Calculated properties

## Ti(N(CH3)2)Cl2 adsorbed on Si-terminated C54-TiSi2(111)
rev-vdW-DF2 results
shortest Ti_ads–Ti_surf distance: 2.71 angstrom
shortest Ti–Si bond length between adsorbate and surface: 2.83 angstrom
shortest N–Si bond length between adsorbate and surface: 1.91 angstrom
internal Ti-N bond length of the adsorbate: 2.10 angstrom
internal C-N bond length of the adsorbate: 1.49 angstrom
internal Ti-Cl bond length of the adsorbate: 2.23 angstrom

## TiHI₃ adsorbed on the Al-terminated (110) surface of γ-TiAl
rev-vdW-DF2 results
shortest Ti_ads–Ti_surf distance: 2.75 angstrom
shortest Ti–Al bond length between adsorbate and surface: 2.79 angstrom
shortest H–Al bond length between adsorbate and surface: 1.73 angstrom
shortest I–Al bond length between adsorbate and surface: 2.72 angstrom
internal Ti-H bond length of the adsorbate: 1.83 angstrom
longest Ti-I bond length in the adsorbate: 2.90 angstrom

## TiF₂ on Al-terminated Al₃Ti(110)
rev-vdW-DF2 results
shortest Ti_ads–Ti_surf distance: 2.58 angstrom
shortest Ti–Al bond length between adsorbate and surface: 2.83 angstrom
shortest F–Al bond length between adsorbate and surface: 1.93 angstrom
internal Ti-F bond length of the adsorbate: 1.96 angstrom